Simulation summary

| Compound | Symmetry | System | Method | Remark | Result |
|---|---|---|---|---|---|
| BaCa2Ti2H14 | I4/mmm | - | r²SCAN | - | net moment 0.0 μB/atom |
| Hf5Pt19 | P-62m, no. 189 | - | r²SCAN | - | density 19.88 g/cm³; energy above competing phases 49 meV/atom; cohesive energy 6.75 eV/atom; states at Fermi level 0.48 per eV per atom |
| NdPaN2Se | Pnnm | (100) surface | r²SCAN | - | surface energy 1.1 J/m2 |
| yavapaiite-type BaMo(PO4)2 | - | - | r²SCAN | - | computed least direct gap 0.69 eV |
| Bi2TeO6(131) surface | Cmce, no. 64 | - | the study of adsorption in HSE06+D4 (starting from r2SCAN's structures) | - | adsorption energy of H by HSE06+D4 -1.74 eV |
| KYb3Si5 | Cmcm, no. 63 | - | r2SCAN+rVV10 | the magnetic order is undecided | net moment 0.0 μB/atom |
| ordered PdGa0.5Al0.5 | P2_1, no. 4 | - | r²SCAN | - | energy of formation -0.8 eV/atom |
| W Σ5(310) with two B | - | - | PBE | - | boundary energy -2.03 J/m²; work of separation 6.08 J/m²; boundary expansion 0.469 Å |